Formula	Space group	Method	Result
Au3Zn (R2)	-	r2SCAN meta-GGA	crystal density 16.39 g cm⁻³; formation energy ΔE_cp relative to the most competing phases -19 meV per atom; cohesion energy 3.08 eV per atom; total DOS at the Fermi energy 0.20 per eV per atom
In10Ga4Se21	No. 159	r2SCAN+rVV10	crystal density 5.38 g cm⁻³; formation energy ΔE_cp relative to the most competing phases 21 meV per atom
CsAuIn4	No. 129	r2SCAN+rVV10	crystal density 7.26 g cm⁻³; formation energy ΔE_cp relative to the most competing phases 42 meV per atom; cohesion energy 2.78 eV per atom; total DOS at the Fermi energy 0.41 per eV per atom
BaCdSiSe4	No. 23	r2SCAN+rVV10	crystal density 4.82 g cm⁻³; formation energy ΔE_cp relative to the most competing phases 25 meV per atom; cohesion energy 3.90 eV per atom
CuCdBeAlTe4	No. 82	r2SCAN+rVV10	crystal density 5.47 g cm⁻³; formation energy ΔE_cp relative to the most competing phases 11 meV per atom; cohesion energy 3.32 eV per atom
Ge2Si	Cmcm	r2SCAN meta-GGA	crystal density 4.39 g cm⁻³; formation energy ΔE_cp relative to the most competing phases 20 meV per atom; cohesion energy 4.12 eV per atom
Cs2Sc11In6	No. 166	r2SCAN+rVV10	crystal density 4.15 g cm⁻³; formation energy ΔE_cp relative to the most competing phases 90 meV per atom; cohesion energy 3.71 eV per atom; total DOS at the Fermi energy 0.90 per eV per atom
Cr2GeB2	No. 115	r2SCAN meta-GGA	crystal density 6.53 g cm⁻³; cohesion energy 4.85 eV per atom; total DOS at the Fermi energy 0.509 per eV per atom